Formula & Symmetry & Method & Remark & Result \\
\hline
La4Ti3O12 & R-3 & DFT-PBEsol & - & heat of formation -3.4 eV/atom \\
Ruddlesden–Popper NaSmTiO4 & P4/nmm & DFT-HSE06 & 4f levels left out & calculated smallest valence-to-conduction band separation at the same k-point 4.29 eV; calculated fundamental gap including spin–orbit effects 4.28 eV \\